Sr4YSe5 (I4/m), Zr substituting for Sr, 1 in 16; DFT (r2SCAN); lattice parameter along the a axis: 9.645 Å; c: 6.113 Å; avg. dopant–NN distance (6 neighbors): 2.941 Å; ΔV/V (per-atom volumes): -1.965 %
tetragonal K$_{2}$MgH$_{4}$ (#139), (001)-oriented surface, film thickness 20.1 Å; PBEsol+D3(BJ); E$_{surf}$: 0.3 J/m^2
Hf3ZnGa3 (C2/m); DFT (PBEsol); volume per atom: 17 Å³/atom
monoclinic ordered Hf$_{0.5}$Zr$_{0.5}$S$_{3}$ (#6); DFT (LDA) (remark: doubtful: it includes the strain energy of another functional's geometry); ΔE$_{mix}$ vs. P21/m HfS$_{3}$ and P21/m ZrS$_{3}$: 0.324 meV/atom
tetragonal ScTiPd$_{6}$ (#123), Co$_{\mathrm{Pd}}$ center (next to 8 Pd and 4 Ti), 1 out of 24; DFT (r2SCAN) (remark: doubtful); near-Fermi-level density of states (DOS, window half-width ≈ 0.4 eV): 0.365 states/eV per atom; net μ$_{spin}$ per cell: 2.251 Bohr magnetons
rhombohedral CaBi$_{2}$RuO$_{6}$ (#146), Cd$_{\mathrm{Bi}}$ center (site 1 of 2), 1 out of 6; AM05; near-Fermi-level density of states (DOS, window half-width ≈ 0.4 eV): 0.436 states/eV per atom; spin polarization P close to the Fermi level: -31.50 %; net μ$_{spin}$ per cell: 4.706 Bohr magnetons; highest spin magnetic moment among all atomic sites: 1.612 Bohr magnetons
trigonal ScInW$_{2}$O$_{8}$ (#164); DFT (PBEsol) (remark: doubtful); harmonic average of the effective mass of holes over crystal directions: 1.668 m_e
MnAl6Si2 (P-62m), (10-10) surface, 11.8 Å film; hybrid DFT (HSE06); vacuum work function: 3.6 eV
orthorhombic NpSb$_{2}$ (#64), (110)-oriented surface, film thickness 4.3 Å; PBEsol+SOC; E$_{surf}$: 0.7 J/m^2
orthorhombic PdSe$_{2}$, Zr$_{\mathrm{Pd}}$ center, 1 out of 8; SevenNet-l3i5 (machine-learned potential); energy of substitution: -1.9 eV
spinel MgIn$_{2}$Se$_{4}$, Sb$_{\mathrm{Se}}$ center, dopant: Sb, 3.12%; DFT (PBEsol); lattice parameter along the a axis: 11.32 Å; avg. dopant–NN distance (4 neighbors): 2.844 Å; ΔV/V (per-atom volumes): 0.800 %
monoclinic ordered GeS$_{0.25}$Se$_{0.75}$ (#11), nanosheet, 1-layer slab; DFT (LDA); IP: 5.0 eV
CoFe, (110)-cut slab, approx. thickness 8 Å, Pt instead of the outermost Fe; DFT (LDA); magnetization M: 1.6 Bohr magnetons per atom
Pt8In (I4/mmm); SevenNet-0 (machine-learned potential); bulk modulus B$_{0}$: 231 GPa
trigonal Zr$_{3}$TiSeTe$_{7}$ (#156), I$_{\mathrm{Te}}$ center (site 6 of 7), 1 out of 21; r²SCAN+rVV10; near-Fermi-level density of states (DOS, window half-width ≈ 0.4 eV): 0.410 states/eV per atom
BaRh2F12 (P-1), sheet, 2 layers; DFT (r2SCAN); electron affinity (EA): 8.6 eV
orthorhombic Sc$_{3}$S$_{4}$ (#65), P$_{\mathrm{S}}$ center (4-fold site), dopant: P, 25%; HSE12s; near-Fermi-level density of states (DOS, window half-width ≈ 0.4 eV): 0.109 states/eV per atom
Pd2PtB2 (C2); PET-OMAD-S (machine-learned potential); volume per atom: 12 Å³/atom
orthorhombic SnGe$_{2}$ (#74), (110)-oriented surface, d$_{slab}$ = 4.0 Å, hydrogen termination; hybrid DFT (HSE06); IP: 6.0 eV
trigonal Co$_{3}$AgCu$_{2}$ (#156), (11-20)-oriented surface, film thickness 5.1 Å; PET-OMat-S (machine-learned potential); E$_{surf}$: 1.6 J/m^2
tetragonal ordered InP$_{0.2}$As$_{0.8}$ (#139), (110)-oriented surface, film thickness 11.2 Å; MACE-MPA-0 (machine-learned potential); E$_{surf}$: 0.2 J/m^2
Ta5Mo3 (C2/m), Ti substituting for Ta (site 3 of 3), 1 in 15; DFT (PBEsol); near-Fermi-level density of states (DOS, window half-width ≈ 0.4 eV): 0.845 states/eV per atom
orthorhombic La$_{2}$Pd$_{5}$Pt$_{7}$Sb$_{2}$ (#42); PET-MAD-S 1.6 (machine-learned potential); volume per atom: 18 Å³/atom
cubic SrYIr$_{4}$ (#216), neutral Y$_{\mathrm{Ir}}$ center, 24-site supercell, all Δμ = 0 relative to the elemental phases; hybrid DFT (HSE06) (remark: doubtful: it includes the strain energy of another functional's geometry); formation energy: 1.1 eV